Computed values

With r2SCAN+D4, we obtain for rubidium hydride [#194] an average electronic part of the relative permittivity of 2.687, a zero-frequency electronic refractive index (directional average) of 1.639 and a Δn (ne − no) of 0.015.
Calculations on CuNaC₂ [#123] (+2% biaxial strain in the (110) plane, other dimensions held) with GGA-PBEsol (remark: doubtful) yield an average electronic part of the relative permittivity of 4.628 and a zero-frequency electronic refractive index (directional average) of 2.151.